DFT results

| compound | symmetry | method | mean distance from Ge to its 12 nearest neighbours [Å] | mean distance from Si to its 12 nearest neighbours [Å] |
|---|---|---|---|---|
| Mn8Os2SiGe | #12 | DFT-r2SCAN | 2.688 | 2.672 |